Simulation summary

RhZn (space group Pm-3m, no. 221), (110) face, 10.5 Å film by r2SCAN -> electron work function 4.9 eV